Calculated properties

Within BEEF-vdW, double perovskite TiZnLa₂O₆ (remark: doubtful: it includes the strain energy of another functional's geometry) is found to have a formation enthalpy of -3.0 eV per atom. A 2D slab of Bi₂ScSbSe₆ [Cm] (1L) was studied in rVV10, where its formation enthalpy equals -0.6 eV per atom.